DFT results

formula, system, functional, remark, result
Σ33 (225)[1-10] CSL symmetric tilt grain boundary in Au (fcc), -, DFT (PBEsol), not checked against measurements; a lower structure may exist; the work of separation may be too high; may not be converged; may depend on the cell's size, ideal work of separation 2.00 J m-2
the (20-25)[1-210] symmetric tilt grain boundary in hcp Ru, -, r2SCAN meta-GGA, not checked against measurements, ideal work of separation 5.14 J m-2
Σ17(223)[1-10] STGB in rocksalt TaC, -, r2SCAN meta-GGA, not checked against measurements, ideal work of separation 4.74 J m-2
Σ51 (551)[1-10] symmetric tilt grain boundary in rock-salt TiN, -, DFT (PBEsol), not checked against measurements, ideal work of separation 2.90 J m-2
Σ5 (001) twist grain boundary in fcc Ir, -, DFT (PBEsol), not checked against measurements, ideal work of separation 5.15 J m-2
Σ17(410) symmetric tilt grain boundary with rotation axis [001] in bcc molybdenum, -, RPBE, not checked against measurements, ideal work of separation 4.02 J m-2
Σ29 (423)[11-2] symmetric tilt grain boundary in bcc Nb, -, r2SCAN meta-GGA, not checked against measurements, ideal work of separation 3.92 J m-2
the Σ7 (41-50)[0001] symmetric tilt grain boundary in hcp Hf, -, r2SCAN meta-GGA, not checked against measurements; a lower structure may exist; the work of separation may be too high; may not be converged; may depend on the cell's size; the boundary is a wide layer, ideal work of separation 3.44 J m-2
S-decorated interface (7.1 S/nm²) between two (110)-oriented C11b MoSi2 crystals, "stacking from bottom to top, close-packed rows parallel", DFT (PBEsol), the same calculation in r2SCAN missed its lab check; an idealized interface, minimum work of separation 0.69 J m-2
Σ3 (552)/(112)[1-10] asymmetric tilt grain boundary in fcc Al, -, RPBE, not checked against measurements, ideal work of separation 1.56 J m-2
CsCl-type RhAl with a Σ19 (331)[1-10] symmetric tilt grain boundary, -, DFT (PBEsol), not checked against measurements, ideal work of separation 3.02 J m-2
the Σ59 (553)[1-10] symmetric tilt grain boundary in diamond-cubic Si, -, HSE06 hybrid DFT, not checked against measurements; may depend on the cell's size, ideal work of separation 2.96 J m-2
the bcc W(110) / 3.5 C atoms per nm² / bcc W(110) junction, "listed from the bottom up, close-packed rows parallel", RPBE, the same calculation in r2SCAN missed its lab check; an idealized interface, minimum work of separation 5.29 J m-2
Σ17(223) symmetric tilt grain boundary with rotation axis [1-10] in bcc tantalum, -, DFT (PBEsol), not checked against measurements; may depend on the cell's size, ideal work of separation 4.81 J m-2
L12-Al3Sc(111)/C (11.5 nm⁻²)/L12-Al3Sc(111) stack, "stacking from bottom to top, close-packed rows parallel, leads aligned", r2SCAN meta-GGA, this method missed its lab check; an idealized interface, minimum work of separation 2.33 J m-2
Σ59 (7-13)[11-2] symmetric tilt grain boundary in rock-salt ZrN, -, r2SCAN meta-GGA, not checked against measurements, ideal work of separation 2.22 J m-2